Simulation summary

TiNbAl6 (Cmmm), neutral Nb-on-Ti antisite, 48-atom cell by LDA => density of electronic states g(E) within roughly 0.4 eV on either side of the Fermi level 0.313 states/eV per atom
scandium gallium nitride (Sc3Ga2N5) (I4/mmm, tetragonal), (110) surface, 4.4 Å film by PET-OMat-S (machine-learned potential) => surface formation energy 0.9 J m-2
(010)-oriented ZrGa2-type Al2Ti surface, 18.1 Å film by PBE (remark: doubtful: it includes the strain energy of another functional's geometry) => surface formation energy 1.5 J m-2
GeP2Si, nanosheet by PBE+D3 => electron affinity χ 4.1 eV
cobalt copper indium antimonide (CoCuInSb) (Pmn2_1, orthorhombic) by r²SCAN => density of electronic states g(E) within roughly 0.4 eV on either side of the Fermi level 0.538 states/eV per atom
indium gallium antimonide (In4GaSb5) (R3m, rhombohedral), (11-20) surface, 6.8 Å film by PBEsol => electron affinity χ 4.5 eV
WNbO4 (P-6m2), Al substituting for Nb, 1 in 4 by LDA => density of electronic states g(E) within roughly 0.4 eV on either side of the Fermi level 0.178 states/eV per atom
ClCsITl (P4mm, tetragonal), point defect Se_Cl, 25% Se by PBE => lattice parameter along the a axis 4.964 Å, lattice constant c 7.816 Å, volume change per atom -0.127 %
zinc lead oxide (Zn3Pb5O8) (P4mm, tetragonal), point defect Ga_Pb (site 1 of 5), 1 in 10 by vdW-DF-cx => computed occupied-unoccupied gap 0.000 eV
rock-salt HfN (Fm-3m, cubic), point defect N_i⁰, 32-atom cell by rVV10 => density of electronic states g(E) within roughly 0.4 eV on either side of the Fermi level 0.281 states/eV per atom
titanium tantalum carbide (TiTaC2) (R-3m, rhombohedral), vanadium-for-Ta substitution, 1 in 8 by r²SCAN => substitution energy E_sub 0.6 eV
AlAsGa3P3 (Amm2, orthorhombic) by PBE => ΔE_mix vs. Amm2 Ga4P3As and Amm2 Al4P3As -2.769 meV per atom